First-principles data

crystal	symmetry	case	method	remark	result
gaseous Mo(C4H6)(CO)2	-	name: (butadiene)dicarbonylmolybdenum	binary-encounter-Bethe (BEB) theory on G0W0 levels//ωB97X-D3(BJ)	not checked against measurements	total electron-impact ionization cross section at 8 eV 0.241 Å²; total electron-impact ionization cross section at 10 eV 1.40 Å²; total electron-impact ionization cross section at 12 eV 2.76 Å²; total electron-impact ionization cross section at 15 eV 5.09 Å²; total electron-impact ionization cross section at 20 eV 9.98 Å²; total electron-impact ionization cross section at 30 eV 16.9 Å²
gaseous Sn(NMe2)2	-	name: bis(dimethylamido)tin	binary-encounter-Bethe (BEB) theory on G0W0 levels//ωB97X-D3(BJ)	not checked against measurements	total electron-impact ionization cross section at 8 eV 0.0567 Å²; total electron-impact ionization cross section at 10 eV 0.975 Å²; total electron-impact ionization cross section at 12 eV 2.22 Å²; total electron-impact ionization cross section at 15 eV 4.56 Å²; total electron-impact ionization cross section at 20 eV 9.54 Å²; total electron-impact ionization cross section at 30 eV 16.4 Å²
2H-MoS2	-	titanium-oxygen pair (Ti_Mo–O_S), 2H polytype, at the measured lattice, charge -1, Cs symmetry, local vibrational mode: the 2nd highest of 3	DFT (r2SCAN)	may lie within the host's longitudinal optical band	harmonic wavenumber 492 cm-1
regular Hf atom (as a self-trapping site) near the interface of HfO2/SiO2 on Si0.75Ge0.25(001) strained to Si	-	2.8 Å into the amorphous HfO2 from interface 3, the second interface of SiO2 with HfO2, at a site bonded to 5 O	hybrid DFT (HSE06)	one site in one model	net spin moment (charge state 0) 0.00 μB
low quartz (SiO2)	-	sodium-germanium pair (Na_i–Ge_Si), net spin 0 μB at charge +1 and 1 μB at charge 0, in a metastable form at charge 0	HISS	one charge is never the lowest (negative U); from an extrapolated curve; such values missed their lab check	relaxation energy (charge 0, from the geometry of charge +1) 2.92 eV; Huang Rhys factor (charge 0, from the geometry of charge +1) 90
cubic Rh	Fm-3m, No. 225	randomly distributed substitutional Mg on Rh sites, 2.9 per 100 lattice sites, atoms at rest, averaged over directions	PBEsol + Kubo-Greenwood	-	residual resistivity 9.4 μΩ cm; residual resistivity per defect concentration 3.3 μΩ cm per % of sites
low-density amorphous InGaZnO4 (4.75 g/cm³)	-	14 O atoms (those within 4 Å of the defect) at an O vacancy holding one H (charge -1; as H on metal; the missing O was bonded to 2 In, 1 Ga and 1 Zn; nearest metals In at 1.7 Å, Ga at 2.0 Å, In at 2.4 Å, Zn at 2.7 Å and Zn at 3.4 Å)	DFT (r2SCAN)	not checked against measurements; a learned potential made the glass; it may ionize in a larger cell; metals trap two of the electrons, and in HSE06 such forms are almost never as stable as charge +1; without the cell's charged background, about 0.2 eV higher per unit of positive charge	mean initial-state O 1s binding-energy shift (relative to the same atoms without the defect) -0.06 eV
gas-phase protolysis Pt(MeCp)(CH3)(OH)2 + H2O → Pt(MeCp)(OH)3 + CH4	-	-	ωB97X-D3(BJ)	-	Pt-C distance (reacting bond in the first reactant) 2.04 Å; Pt-C Mayer bond order (reacting bond in the first reactant) 0.94; Hirshfeld charge on the Pt in the first reactant 0.59 e; H-O distance (reacting bond in the second reactant) 0.96 Å; H-O Mayer bond order (reacting bond in the second reactant) 1.00
the gas-phase protolysis Pt(MeCp)(CH3)2(NH2) + NH3 → Pt(MeCp)(CH3)(NH2)2 + CH4	-	-	PBE0-D3(BJ)//ωB97X-D3(BJ)	the same calculation in ωB97M-V missed its lab check on activation energies	activation enthalpy at 298 K (from separated reactants, singlet path) 163.4 kJ/mol
rutile GeO2	-	palladium-for-germanium substitution, net spin 0 μB at charge 0 and 1 μB at charge -1	DD-r2SCAN	from an extrapolated curve; such barriers missed their lab check, and real ones can be far lower	classical capture barrier from the configuration-coordinate curves (electron capture at charge 0) 0.06 eV
clean (110) surface of molybdenum	-	band of the torsion of CH3 bonded to three Mo (mixed with the rock of CH3 bonded to three Mo; one mode per cell) at the reacting site after the step AlMe2(OiPr) → AlMe(OiPr)* + Me*, 1.1 nm² cell	r2SCAN+rVV10	not checked against measurements; the product may have lower forms	infrared intensity (per cell, field normal to the surface) 0.0 km/mol
tetragonal TiAl3	I4/mmm, No. 139	osmium-for-titanium substitution, rich limits set by the pure elements or spontaneous vacancies, ignoring other compounds	DFT (r2SCAN)	not checked against measurements	solution energy (Ti-rich, Os from bulk Os) 0.52 eV; solution energy (Al-rich, Os from bulk Os) -1.22 eV
vapor-phase conversion of SiCl(CH3)3 and GeH4 into SiH(CH3)3 and GeH3Cl by exchange of ligands	-	-	transition-state theory with Eckart tunneling on PBE0-D3(BJ)//ωB97X-D3(BJ)	not checked against measurements	log10 of the rate constant in cm³ molecule⁻¹ s⁻¹ (100 °C, high-pressure limit) -41.4; log10 of the rate constant in cm³ molecule⁻¹ s⁻¹ (200 °C, high-pressure limit) -35.4; log10 of the rate constant in cm³ molecule⁻¹ s⁻¹ (300 °C, high-pressure limit) -31.5; log10 of the rate constant in cm³ molecule⁻¹ s⁻¹ (400 °C, high-pressure limit) -28.7
HfZrO4	Pc, No. 7	titanium-lanthanum pair (Ti_Hf–La_Hf), polar orthorhombic phase, Hf and Zr in alternate (001) planes, charge 0, spin 1/2, about C1 symmetry, nucleus: Zr with 7 O at 2.03 to 2.29 Å, 2.26 Å from the atom with the most spin	DD-PBE0 on HSE06 geometries	not checked against measurements; a lower, rearranged state exists	quadrupole coupling eQVzz/h of ⁹¹Zr -32.4 MHz
clean (111) surface of iridium	-	surface Ir atom (bonded to 9 Ir, and to Cl of the adsorbate; 0.1 Å above the adsorbate-free surface's top heavy atom; one of 3 alike) beside intact adsorbed GeCl4, coverage 0.98 per nm²	r2SCAN ΔSCF on r2SCAN+rVV10 geometries	its lab check passed, but had no case like this; partly dissociated, with a bond stretched by over 18%; at best metastable, as a reacted form is lower	core-level Ir 4f7/2 binding energy (from the Fermi level, calibrated to one measured line) 60.63 eV; core-level Ir 4f7/2 binding-energy shift (relative to the substrate's own line) -0.18 eV; initial-state part of the Ir 4f7/2 shift (relative to the substrate's own line) -0.25 eV; final-state (screening) part of the Ir 4f7/2 shift (relative to the substrate's own line) 0.07 eV
monoclinic ZrO2	P21/c	Mg on Zr's site, net spin 0 μB at charge 0 and 1 μB at charge -1	DFT (r2SCAN)	one charge is never the lowest (negative U); one vibration describes it poorly; the host also self-traps holes; such barriers missed their lab check, and real ones can be far lower	classical capture barrier from the configuration-coordinate curves (hole capture at charge -1) 0.60 eV